Computed values

r²SCAN+rVV10 run on a 5-atom In cluster on bare TiC(100), lowest heaped or upright form finished: r_min(In-In) within the cluster = 3.10 Å, distance to the nearest surface C atom = 2.33 Å, cluster charge by Bader (QTAIM) partitioning = 0.66 e, m_s of the cluster (Hirshfeld, net) = 0.0 Bohr magnetons, cluster adhesion energy referenced to the unrelaxed gas-phase cluster in its supported shape (positive means bound) = 6.29 eV
r²SCAN+rVV10 run on In 4-atom cluster supported on TiN(111) with a complete F layer occupying the next layer of N sites, lowest-energy flat-lying configuration (remark: an idealized termination) finished: r_min(In-In) within the cluster = 3.01 Å, distance to the nearest surface F atom = 2.74 Å, cluster charge by Bader (QTAIM) partitioning = 0.60 e, m_s of the cluster (Hirshfeld, net) = 0.4 Bohr magnetons, cluster adhesion energy referenced to the unrelaxed gas-phase cluster in its supported shape (positive means bound) = 0.82 eV
r²SCAN+rVV10 run on a 6-atom In cluster on α-cristobalite SiO2(101) with 2.4 OSiMe3 and 2.4 OH per nm², lowest flat-lying form finished: r_min(In-In) within the cluster = 2.80 Å, distance to the nearest surface H atom = 3.14 Å, cluster charge by Bader (QTAIM) partitioning = 0.13 e, m_s of the cluster (Hirshfeld, net) = 0.0 Bohr magnetons, cluster adhesion energy referenced to the unrelaxed gas-phase cluster in its supported shape (positive means bound) = 0.55 eV
GGA-PBEsol run on a 4-atom In cluster on bare RuAl(110), lowest heaped or upright form finished: r_min(In-In) within the cluster = 2.89 Å, distance to the nearest surface Ru atom = 2.59 Å, cluster charge by Bader (QTAIM) partitioning = 0.65 e, m_s of the cluster (Hirshfeld, net) = 0.0 Bohr magnetons, cluster adhesion energy referenced to the unrelaxed gas-phase cluster in its supported shape (positive means bound) = 8.07 eV